Computed values

* HfRh4In2Si (P4/mmm): MACE-MPA-0 (machine-learned potential) ΔH_f -0.62 eV/atom
* U2Cu4P5 (I4/mmm): DFT (PBEsol) ΔH_f -0.52 eV/atom
* Mn2FeGa3 (P4/mmm): DFT-LDA (remark: doubtful: it includes the strain energy of another functional's geometry) ΔH_f -0.01 eV/atom
* CoIrGe2Si2 (R-3m): r2SCAN-L (remark: doubtful: it includes the strain energy of another functional's geometry) ΔH_f -0.17 eV/atom
* Sc4SiPS2 (Cmme): PET-OMat-S (machine-learned potential) ΔH_f -1.53 eV/atom
* PdCoCaGe2 (I-4m2): DFT-LDA (remark: doubtful: it includes the strain energy of another functional's geometry) ΔH_f -0.59 eV/atom
* GeSnTe4 (Cmc21): BEEF-vdW (remark: doubtful: it includes the strain energy of another functional's geometry) ΔH_f -0.04 eV/atom
* CrNi4Au3 (I4/mmm): DFT (PBEsol) ΔH_f 0.09 eV/atom
* NbAg3Se3Te (R3m): r2SCAN meta-GGA ΔH_f -0.46 eV/atom
* ordered Sc3Zr0.5Ti0.5O (Cm): r2SCAN meta-GGA ΔH_f -1.24 eV/atom
* BiCsH (C2/m): HSE06 hybrid DFT ΔH_f -0.20 eV/atom
* Bi4SiSe8 (F-43m): SevenNet-0 (machine-learned potential) ΔH_f -0.38 eV/atom
* CaPdS2O (Cmcm): MACE-MPA-0 (machine-learned potential) ΔH_f -1.07 eV/atom
* Cu3TaZr2 (P4/mmm): optPBE-vdW (remark: doubtful: it includes the strain energy of another functional's geometry) ΔH_f -0.01 eV/atom
* PbCu2BeTe4 (P1): SevenNet-0 (machine-learned potential) ΔH_f -0.20 eV/atom
* Pd9CrSc2 (P4/mmm): PET-OMat-S (machine-learned potential) ΔH_f -0.59 eV/atom
* Hf3WS4Se4 (Cc): r2SCAN meta-GGA ΔH_f -1.31 eV/atom
* Al2Mn (P4/mmm): r2SCAN meta-GGA (remark: doubtful) ΔH_f -0.16 eV/atom
* gadolinium disilicate (C2/m): SevenNet-l3i5+D3(BJ) (machine-learned potential) ΔH_f -3.25 eV/atom
* FeBa2F6 (I4/mmm): DFT (PBEsol) ΔH_f -3.19 eV/atom
* Ba2ZnAsSb (Cmc21): r2SCAN meta-GGA ΔH_f -1.10 eV/atom
* La4Ag2InGa (R-3m): PET-OMat-S (machine-learned potential) ΔH_f -0.41 eV/atom
* LaZrPt2Ge2 (P-3m1): DFT-LDA (remark: doubtful: it includes the strain energy of another functional's geometry) ΔH_f -1.04 eV/atom
* AlCuF5 (Immm): SevenNet-l3i5 (machine-learned potential) ΔH_f -2.67 eV/atom